Simulation summary

Task: estimate the DFT (LDA) result for the (10-13) surface of MoBeB (space group P6_3/mmc).
Answer: surface energy γ 3.19 J m-2

Q: What does DFT (r2SCAN) give for the (11-20) surface of Rh2CuGa4 (space group R3m)?
A: The surface energy γ is 1.18 J m-2.

Q: What does DFT (r2SCAN) give for the (111) surface of Ag12Cu4SbBr15 (space group Fmm2)?
A: The surface energy γ is 0.03 J m-2.

Task: estimate the DFT (r2SCAN) result for the (01-11) surface of Ru2PtSn6 (space group P-3m1).
Answer: surface energy γ 0.79 J m-2

Q: What does DFT (r2SCAN) give for the (100) surface of TiGe2O6 (space group C2/c)?
A: The surface energy γ is 0.66 J m-2.

Task: estimate the DFT (r2SCAN) result for the (110) surface of zinc-blende ZnS (space group F-43m).
Answer: surface energy γ 0.55 J m-2

Task: estimate the DFT (r2SCAN) result for the (10-1) surface of Na3Sr2Ca2In3O10 (space group C2/m).
Answer: surface energy γ 0.71 J m-2

Task: estimate the DFT (r2SCAN) result for the (111) surface of ThZrO4 (space group P2_1) (remark: may be polar).
Answer: surface energy γ 1.23 J m-2

Q: What does r2SCAN+U give for the (100) surface of CsFeSiO4 (space group Pna21)?
A: The surface energy γ is 0.51 J m-2.

Q: What does DFT (r2SCAN) give for the (111) surface of Dy12TiSi11O41 (space group Cm) (remark: perhaps lowered by a distortion)?
A: The surface energy γ is 1.45 J m-2.

Task: estimate the r2SCAN+rVV10 result for the (101) surface of Nb3SeS3 (space group Cm).
Answer: surface energy γ 0.62 J m-2

Task: estimate the DFT (r2SCAN) result for the (111) surface of Rb2MgZn2Si2H10 (space group C2/c).
Answer: surface energy γ 0.22 J m-2

Task: estimate the DFT (r2SCAN) result for the (001) surface of KSrSiTe3 (space group Cmcm) (remark: may be polar).
Answer: surface energy γ 0.59 J m-2

Task: estimate the DFT (r2SCAN) result for the (011) surface of MnGa15As15Se (space group Cm).
Answer: surface energy γ 0.67 J m-2

Q: What does DFT (r2SCAN) give for the (112) surface of KBa2O(AsO4) (space group I4/mcm) (remark: may be polar)?
A: The surface energy γ is 1.07 J m-2.

Q: What does r2SCAN+rVV10 give for the (101) surface of AgCoTe4 (space group P2_1/c)?
A: The surface energy γ is 0.61 J m-2.